Q: What does HSE06 hybrid DFT give for Ba2ScPaO6 (Fm-3m, No. 225)?
A: The computed smallest direct band-gap energy E_g,dir is 5.45 eV and the computed band gap including spin-orbit coupling is 5.10 eV.

Q: What does r2SCAN+rVV10 give for Nb4O5 (Cmmm, No. 65)?
A: The modulus of elasticity in shear is 117 GPa and the E is 301 GPa.